DFT results

We ran DFT (PBEsol) on the band of the bend of OH bonded to three Al (the 2nd highest in wavenumber of 4 such; one mode per cell) at the reacting site after the step O-H* + SiMe3(NMe2) → O-SiMe3* + HNMe2 on hydroxylated α-Al2O3(1-102) surface with 4.1 terminal and 4.1 bridging OH groups per nm² (lateral cell size 1.2 nm²) (remark: not checked against measurements; the product may have lower forms) and found that its infrared band strength per cell for out-of-plane polarisation is 1.1 km/mol.
We ran optB88-vdW//rev-vdW-DF2 on dissociation of adsorbed SiHCl3 into SiCl3* and H* on Si-terminated WSi2(112) (tetragonal phase) bearing 9.6 CO per nm² (simulation cell of 1.24 nm² in the surface plane) (remark: the same calculation in rev-vdW-DF2 missed its lab check on clean surfaces' barriers; the surface itself rearranges; the layer rearranges into a lower form than its reference; the layer has a lower arrangement that the search missed; the barrier may be far too high, as the path may not begin at the reactant's lowest pose; the saddle has no imaginary mode on a rigid slab; a structure isn't fully relaxed; counts from the reactant's rearranged layer; the top may be too high, as its layer is in a higher form than the reactant's; the search may have missed a lower arrangement of the layer; may include a further rebuilding of the surface; the layer is metastable; the saddle is mainly another motion than the bond's breaking) and found that its activation energy from the adsorbed reactant is 1.69 eV.
We ran r2SCAN+rVV10 on an F atom (bonded to Ti of the surface) of adsorbed atomic F on TiN(111) with a full NH adlayer extending the nitrogen sublattice (adsorbate coverage of 1.08 per nm²) (remark: an idealized termination; a bond of the surface opens) and found that its F–Ti(surf) bond length is 1.79 Å and its vertical position with respect to the top non-H surface atom prior to adsorption is 2.5 Å.
When the reaction SiH2I2* → SiH2I* + I* on Si-terminated tetragonal MoSi2(112) precovered with 9.7 CO per nm² (1.24 nm² cell) is calculated with rev-vdW-DF2 (remark: this method missed its lab check on clean surfaces' barriers; the layer has a lower arrangement that the search missed; the barrier may be too high, as the path starts above the reactants' lowest state; the surface itself rearranges; counts from the reactant's rearranged layer; the top may be too high, as its layer is in a higher form than the reactant's; may include a further rebuilding of the surface; it binds differently on the clean surface), the transition-state energy relative to that on the clean surface, both referenced to the gas phase is 1.87 eV.
When cubic AlN (F-43m) (under (111)[-1-12] shear, all other stress components relaxed) is calculated with RPBE (remark: past the first instability in r2SCAN), the τ_true(γ = 21%) is 23.9 GPa, the τ_true(γ = 24.5%) is 27.5 GPa, the τ_true(γ = 28%) is 30.3 GPa, the τ_true(γ = 31.5%) is 32.1 GPa, the τ_true(γ = 35%) is 32.7 GPa and the τ_true(γ = 38.5%) is 32.2 GPa.
We ran ωB97M-V/SMD//B3LYP-D4 on the second transition state in the aqueous cleavage of the B-O bond of B(OH)2-OSi(OH)3 (a cluster model of borosilicate glass) by F⁻ (4 further explicit waters, etchant at 1 mol/L, associative path; at this point: B-O breaks) and found that its Wiberg bond index (WBI) for the B-O bond to the departing group is 0.19, its intrinsic atomic orbital partial charge on the central boron atom is 0.97 e and its partial charge on the leaving oxygen from intrinsic atomic orbital analysis is -1.01 e.
When one Kr atom in vitreous Nb2O5 (at one cell's bottleneck, in a ring of 6 Nb and 6 O atoms, centred 1.84 Å from the nearest atom of the undisturbed glass, closest contact Kr to O 2.70 Å) is calculated with r2SCAN on r2SCAN+rVV10 geometries (remark: not checked against measurements; a learned potential made the glass), the permeation barrier (highest point on the lowest-barrier path through the glass, relative to the free gas) is 2.78 eV and the percolation barrier for diffusion through the glass, measured from the deepest site is 2.12 eV.
We ran RPBE//r2SCAN+rVV10 on the reaction Si2H6(g) → SiH3* + SiH3* (dissociative adsorption; SiH3 goes to the Ge atom and SiH3 to the Ga atom) at the two atoms of one dimer (bare Ge and bare Ga) on otherwise H-covered Ge(001)-2×1 (2.56 nm² cell) (remark: r2SCAN+rVV10 missed its lab check on barriers) and found that its surface reaction barrier from the adsorbed reactant, E_act is 0.73 eV, its apparent activation energy (TS relative to the separated reactants) is 0.89 eV, its activation energy of the reverse reaction is 1.57 eV and its overall barrier height, largest energy difference between any state and a later, higher one is 0.89 eV.
We ran HSE06 ΔSCF on r2SCAN geometries on a Ga atom (neighbours O at 1.75, 1.81, 1.96 and 2.07 Å; nearest metal Ga at 3.02 Å; 2.22 Å from the defect) at an O vacancy (charge +2; the missing O was bonded to 2 Ga and 2 Zn; nearest metals Ga at 2.2 Å, Ga at 2.4 Å, Zn at 2.5 Å, Zn at 2.8 Å and Ga at 3.4 Å) in amorphous Ga-Zn mixed oxide with a molar Ga-to-Zn ratio of 5:1 (remark: not checked against measurements; a learned potential made the glass; without the cell's charged background, about 0.2 eV higher per unit of positive charge) and found that its Ga 2p core-level shift (CLS) from the mean Ga binding energy in the pristine film is 0.88 eV.
When vacancy-mediated magnesium diffusion in trigonal V2N (P-31m) (on the V sublattice, in a pair with one V vacancy) is calculated with r2SCAN meta-GGA, the Bader atomic charge of magnesium in the transition-state configuration is 1.64 e, the μ(Mg) at the transition state is 0 Bohr magnetons, the saddle-point relaxation volume is 2.9 Å3 and the minimum Mg-N distance at the transition state is 2.06 Å.
When the product complex for the gas-phase silylation reaction InF3 + SiHCl3 → In(SiCl3)F2 + HF (spin singlet) is calculated with PW6B95-D3(BJ)//ωB97X-D3(BJ) (remark: not checked against measurements), the H − H(separated reactants) at 298 K is -63.8 kJ/mol.
We ran DD-PBE0 on HSE06 geometries on a substitutional vanadium impurity at the silicon site in β-Si3N4 (charge -2, spin 3/2, about Cs symmetry, nucleus: N with 2 Si at 1.63 to 1.65 Å and 1 V at 1.98 Å, 1.98 Å from the atom with the most spin, mean of 2 alike) and found that its ¹⁴N isotropic hyperfine coupling constant is -3.18 MHz, its axial part b of the ¹⁴N hyperfine interaction (A∥ = a_iso + 2b) is 0.29 MHz, its ¹⁴N quadrupole coupling constant e²qQ/h is 1.34 MHz and its atomic spin population (Voronoi partitioning) is 0.054 electrons.
We ran rev-vdW-DF2 on SiCl4 on MnP-type RhSi(011) (axes b < a < c), Si termination, precovered with 20.2 Rh per nm² (simulation cell of 1.58 nm² in the surface plane) and found that its closest Cl(ads)–Rh(surf) contact is 2.45 Å and its longest Cl-Si bond length in the adsorbate is 2.08 Å.
When SiMe3Cl adsorbed on bare TiC(100) (coverage 0.82 per nm², reacted: split into SiC3H9 (on C) and Cl (on Ti), 1 Si-Cl bond opened) is calculated with vdW-DF2 (remark: the same calculation in r2SCAN+rVV10 missed its lab check; other products may be lower), the reactive adsorption energy from the gas (negative if exothermic) is -1.34 eV.
We ran HSE06 hybrid DFT on K_Zr in ordered Hf0.5Zr0.5O2 (P21) (ordered phase of the alloy) (remark: the host's gap may be too narrow) and found that its charge-state transition level (-/+) referenced to the VBM is 1.21 eV and its charge-state transition level (-/+) under the CBM is 4.53 eV.
When an O atom (neighbours In at 2.07 Å (which has 5 O), In at 2.13 Å (6 O), In at 2.15 Å (5 O)) in amorphous InGaZnO4 of low density (5.24 g/cm³) (defect-free, quenched sample 6, 1 eV broadening, energy scale calibrated to ZnO's measured peak) is calculated with r2SCAN with half a core hole (remark: such values missed their lab check; a learned potential made the glass), the O K-edge absorption onset at a cross section of 0.25 Mb is 530.94 eV, the centre of gravity of the oxygen K-edge X-ray absorption spectrum over 528–548 eV is 538.39 eV, the photon energy of the 1st of 4 absorption maxima at the oxygen K edge is 532.6 eV, the hν at the 2nd of 4 O K-edge absorption maxima is 537.9 eV, the position of the 3rd of 4 oxygen K-edge X-ray absorption peaks is 540.1 eV and the oxygen K-edge absorption peak energy (4th of 4 peaks) is 544.8 eV.